Calculated properties

crystal	case	theory	computed band gap [eV]	measured
calcium ferrite-type In₂O₄Sr	-1.6% biaxial strain in the (001) plane	PBE0	4.4	unstrained In2O4Sr (tunnel structure, Pnma): band gap 3.6 eV